## beta-silicon nitride, Va_{N}-Mg_{Si} complex, charge -2, spin 1/2, on the N site with 3 Si at a mean 1.73 Å, about Cs symmetry, nucleus: N with 3 Si at 1.72 to 1.78 Å, 1.78 Å from the atom with the most spin, mean of 2 alike
PBEsol on HSE06 geometries results
isotropic ¹⁴N hyperfine coupling a: 17.9 MHz
axial ¹⁴N hyperfine coupling b (A∥ = a + 2b): 1.90 MHz
quadrupole coupling eQVzz/h of ¹⁴N: -2.12 MHz
net spin on the atom (in its Voronoi cell): 0.043 electrons